rev-vdW-DF2//r2SCAN+rVV10 gives the reaction 1/2 H2(g) → H(surface) on Si(111), each top Si atom capped by one H, after adsorption of 1.7 H nm⁻² (in-plane supercell area: 1.15 nm2) (remark: r2SCAN+rVV10 missed its lab check on metals; a rebuilt layer, which a real surface needn't reach) an average reaction energy from zero to this coverage of 0.29 eV.